Calculated properties

OH on an initially clean (100) surface of TiC, coverage 0.82 per nm², reacted: split into O (on C and Ti) and H (on C), 1 O-H bond opened by rev-vdW-DF2 (remark: the same calculation in r2SCAN+rVV10 missed its lab check; other products may be lower) -> E_ads for reactive adsorption from the gas phase (negative if exothermic) -3.66 eV
HBr on α-cristobalite SiO₂(101) with 4.9 OCH₃/nm², coverage 0.61 per nm², reacted: split into CH3Br (with CH3 from the surface, unbound) and H (on O), 1 Br-H bond opened by ωB97M-V//r2SCAN+rVV10 (remark: not checked against measurements; other products may be lower) -> E_ads for reactive adsorption from the gas phase (negative if exothermic) -0.77 eV
adsorbed WCl₅ on an isolated S-deficient MoS₂ monolayer, one out of every 16 upper-face S atoms being absent, coverage 0.72 per nm², reacted: split into WCl4 (unbound) and Cl (on Mo), 1 W-Cl bond opened by ωB97M-V//r2SCAN+rVV10 (remark: not checked against measurements; other products may be lower) -> E_ads for reactive adsorption from the gas phase (negative if exothermic) -1.67 eV
SiH3(NMe2) adsorbed on bare Ni(100), coverage 1.04 per nm², reacted: split into SiC2H6N (on Ni) and 3 × H (on Ni), 3 Si-H bonds opened by rev-vdW-DF2 (remark: the same calculation in r2SCAN+rVV10 missed its lab check) -> E_ads for reactive adsorption from the gas phase (negative if exothermic) -3.91 eV
acetic acid adsorbed on bare rutile GeO2(110), coverage 0.93 per nm², reacted: split into C2H3O2 (on Ge) and H (on O), 1 O-H bond opened by ωB97M-V//r2SCAN+rVV10 (remark: depends on the slab's thickness; other products may be lower) -> E_ads for reactive adsorption from the gas phase (negative if exothermic) -2.76 eV
CF₂ on Ge(110) whose top Ge atoms each carry one H, coverage 0.74 per nm², reacted: CHF2 (with H from the surface, on Ge) by r2SCAN+rVV10 (remark: not checked against measurements; other products may be lower) -> E_ads for reactive adsorption from the gas phase (negative if exothermic) -2.66 eV
SiH₂I₂ on GaN(0001) where each top Ga atom carries either OH (three in four) or H₂O (one in four), coverage 0.95 per nm², reacted: split into SiOH3I (with OH from the surface, unbound) and I (on Ga), 1 I-Si bond opened by rev-vdW-DF2//r2SCAN+rVV10 (remark: not checked against measurements; the slab has an unscreened polarization field; the surface is metastable, as it has a lower form; other products may be lower) -> E_ads for reactive adsorption from the gas phase (negative if exothermic) -1.55 eV
NH₂ on GaAs(100)-(2×2) whose top layer is As dimers, each capped by one H, coverage 0.78 per nm², reacted: NH3 (with H from the surface, unbound) by r2SCAN+rVV10 (remark: not checked against measurements; other products may be lower) -> E_ads for reactive adsorption from the gas phase (negative if exothermic) -2.05 eV